Crystal	Symmetry	Case	Method	Remark	Result
BaLaPd$_2$As$_2$	P$\bar{3}$m1, No. 164	neutral vacant Pd site (VPd), 24 atoms per supercell	MS-B86bl	-	DOS near E$_F$ (about ±0.4 eV) 0.336 states/eV per atom
L12 TiPd$_3$	-	-	TPSS	doubtful: the average over energy may be far from the value at the Fermi level itself, and can even change the other way	DOS near E$_F$ (about ±0.4 eV) 0.893 states/eV per atom
ZrMo$_2$N$_3$	P6$_3$/mcm, No. 193	B incorporated on the N sublattice (BN), dopant: B, 16.7%	HISS	doubtful: the cells may differ in a second way, such as a distortion that only some of them made, so their differences needn't come from the stated change	DOS near E$_F$ (about ±0.4 eV) 0.114 states/eV per atom
Nb$_3$As$_2$P	Imm2, No. 44	neutral P-on-As antisite defect (PAs) (site 2 of 3), 36 atoms per supercell	HSE06	-	DOS near E$_F$ (about ±0.4 eV) 0.174 states/eV per atom
Mg3Rh3Ge	R-3m	neutral Ge vacancy, 28-atom cell	PBEsol	-	DOS near E$_F$ (about ±0.4 eV) 0.303 states/eV per atom
WCu$_4$	Pm, No. 6	neutral O interstitial defect (O$_\text{i}$), 30 atoms per supercell	PBEsol	-	DOS near E$_F$ (about ±0.4 eV) 0.509 states/eV per atom
AgBi$_2$F$_8$	C2/m, No. 12	neutral vacant Bi site (VBi), 33 atoms per supercell	HSE06	doubtful: the average over energy may be far from the value at the Fermi level itself, and can even change the other way	DOS near E$_F$ (about ±0.4 eV) 0.073 states/eV per atom
infinite-layer SrCuO$_2$	-	Er incorporated on the Sr sublattice (ErSr), 1-in-8 replacement	v2-sregTM	-	DOS near E$_F$ (about ±0.4 eV) 0.161 states/eV per atom; spin polarization P close to the Fermi level -1.71 %; net spin magnetic moment per cell 3.035 μ_B; largest single-site spin moment (m$_{max}$) 2.916 μ_B
Sr2RhAuN	P4/mmm	-	HSE06	-	DOS near E$_F$ (about ±0.4 eV) 0.332 states/eV per atom; Voigt–Reuss–Hill shear modulus 37.48 GPa; E$_{Hill}$ 95.77 GPa; c$_{11}$ 109.8 GPa; c$_{12}$ 26.32 GPa; c$_{13}$ 34.84 GPa
ordered Cd$_{0.5}$Hg$_{0.5}$S	P4/mmm, No. 123	-	PBEsol	-	DOS near E$_F$ (about ±0.4 eV) 0.243 states/eV per atom; mixing energy relative to CdS and HgS in the Fm$\bar{3}$m structure 5.809 meV/atom
TiV2Sn	P42/mmc	neutral V-on-Ti antisite, 32-atom cell	HISS	-	DOS near E$_F$ (about ±0.4 eV) 0.719 states/eV per atom
diiron trioxide	R$\bar{3}$c, No. 167	P incorporated on the O sublattice (PO), 1-in-24 replacement	r²SCAN+rVV10	-	DOS near E$_F$ (about ±0.4 eV) 0.314 states/eV per atom; spin polarization P close to the Fermi level -83.34 %; largest single-site spin moment (m$_{max}$) 4.017 μ_B